Simulation summary

When MnSbS₃ (space group R-3) (under biaxial strain of -2.4% in the (0001) plane, other dimensions fixed) is calculated with vdW-DF-C09, the total magnetic moment per atom is 0.0 μ_B/atom.